Computed values

PBEsol predicts that Al3Ni2Ru [P-3m1, no. 164] has a DOS within ~0.4 eV of EF of 0.500 states/eV per atom, a highest Γ-point phonon frequency of the simulation cell of 370.5 cm-1 and a formation energy referenced to the Pm-3m phases of RuAl and NiAl of 3.001 meV/atom.